Simulation summary

amorphous InGaZnO4 with a surface OH density of 6.9 nm⁻², N atom (in C2H7GaNO; bonded to 2 C and Ga, and to Ga of the surface) of the adsorbed product of the step O-Ga(NMe2)2* + H2O → O-Ga(NMe2)(OH)* + HNMe2 (earlier: Ga(NMe2)3 monomer binds at O-H and loses NMe2 as HNMe2), surface concentration Γ = 0.86 nm⁻² | PBEsol ΔSCF on r2SCAN+rVV10 geometries (remark: not checked against measurements; one small patch, and a learned potential made the glass; the surface is metastable, as it has a lower form; the product may have lower forms) | core-level N 1s binding-energy shift (relative to N bonded to 2 C and Ga in gaseous Ga(NMe2)3): 0.43 eV
amorphous HfO2 with 6.7 OH per nm², N atom (bonded to 2 C and Hf) of intact adsorbed HfCp(NMe2)3, coverage 0.84 per nm² | PBEsol ΔSCF on r2SCAN+rVV10 geometries (remark: not checked against measurements; one small patch, and a learned potential made the glass; at best metastable, as a reacted form is lower; a bond of the surface opens) | N 1s binding-energy shift relative to gas-phase HfCp(NMe2)3 (N bonded to 2 C and Hf), averaged over 3 atoms of this kind: -0.72 eV
clean (100) surface of silicon with p(2×2) ordering of buckled dimers, N atom (bonded to 2 C and Ta, and to Si of the surface; N-C 1.48 Å, N-Ta 2.47 Å, N-surface Si 1.89 Å) of intact adsorbed Ta(NMe2)5, surface concentration Γ = 0.85 nm⁻² | r2SCAN ΔSCF on r2SCAN+rVV10 geometries (remark: not checked against measurements; partly dissociated, with a bond stretched by over 18%; at best metastable, as a reacted form is lower) | ΔBE(N 1s) referenced to N with 2 C neighbors and one Ta neighbor in gaseous Ta(NMe2)5, 5-atom average: 1.83 eV | ground-state (initial-state) contribution to the N 1s binding-energy shift relative to N bonded to 2 C and Ta in gaseous Ta(NMe2)5, averaged over 5 such atoms: 3.42 eV | screening part of the nitrogen 1s chemical shift, ref. N bound to 2 C and Ta in gaseous PDMAT, averaged over 5 such atoms: -1.59 eV
OH- and NH-covered beta-phase Si3N4(0001) (6.0 and 6.0 per nm², respectively), N atom (in C10H31N5Ta, which has no bond to the surface; bonded to H, 2 C and Ta; donating an H bond to O) of reacted Ta(NMe2)5 (turned into C10H31N5Ta (with H from the slab, with no bond to the surface)), surface concentration Γ = 0.67 nm⁻² | PBEsol ΔSCF on r2SCAN+rVV10 geometries (remark: not checked against measurements; the surface is metastable, as it has a lower form; other products may be lower) | ΔBE(N 1s) referenced to N with 2 C neighbors and one Ta neighbor in gaseous Ta(NMe2)5, 5-atom average: 2.13 eV